Ag2As2S3Te2Se (Cm)
functional: PET-OMat-S (machine-learned potential)
remark: doubtful: the cell and its end members may not have kept one structure
ΔH_mix relative to Ag2As2S3Te3 (Cm) and Ag2As2S3Se3 (Cm): 5.784 meV/atom